hexagonal gallium nitride, cobalt-for-gallium substitution (Co$_{\mathrm{Ga}}$), charge +1, spin 5/2, about C3v symmetry, nucleus: Ga with 4 N at 1.94 to 1.96 Å, 5.2 Å from the atom with the most spin by r2SCAN on HSE06 geometries (remark: the isotropic part lacks core polarization; in a test radical the isotropic part was over 25% off the all-electron value) → isotropic ⁶⁹Ga hyperfine coupling a -1.81 MHz, axial ⁶⁹Ga hyperfine coupling b (A∥ = a + 2b) 0.00 MHz